EAM (force field) predicts that CoPt2Ni (space group P3m1, trigonal) (remark: without LO-TO splitting) has an ω_max(Γ) of 295 cm⁻¹.
mBJ predicts that Hf3ZrO8 (space group P-4m2) (-3% biaxial strain in the (001) plane) has a CBM effective mass of 2.01 m0.
PET-OMat-S (machine-learned potential) gives WMoRuCo (space group Pmmm) a bulk elastic modulus of 264 GPa.
PBEsol predicts that Ru has a ρλ figure of merit for basal-plane transport of 5.117 10⁻¹⁶ Ω m² and a c-axis resistivity–mean free path product of 3.852 10⁻¹⁶ Ω m².